Compound	Symmetry	Case	Theory	Result
KCuBi₂O₂Se₂	#115	-	PBEsol	formation energy -0.61 eV atom⁻¹
KZnSbBr₂Cl₄	#5	-	M05	calculated smallest direct gap 5.057 eV
ordered Cd₀.₅Zn₀.₅Te	#160	-1% equibiaxial strain in (0001)	bond-order (force field)	volume per atom 30.3 Å3/atom
Ag₈SiGe₃S₁₂	#1	-	PBEsol	CBM effective mass 0.18 m0
In₃GaTeS₃	#6	+1% equibiaxial strain in (001)	HSE06	calculated energy gap 1.87 eV
Ti₃NbCu₂	#123	+2.4% equibiaxial strain in (100)	PBEsol	c-axis lattice parameter 9.186 angstrom; theoretical density 6.777 g/cm3; mean nearest-neighbour distance 2.669 angstrom; shortest bond length from Ti to its first coordination sphere 2.647 angstrom; longest Ti–X distance (X = first-shell neighbor) 3.258 angstrom; relative change in the (100) interplanar spacing -5.057 %
Cd4Hg2SeTe5	Cm	at 2 GPa	PBEsol	volume per atom 32.0 Å3/atom
ScTi₄In₅	#123	-	PET-OMat-S (machine-learned potential)	lowest zone-centre optic mode frequency (negative when imaginary) 48.02 cm-1